DFT results

In2F3 (P-1)
functional: DFT (r2SCAN)
atomic volume: 18 Å³ per atom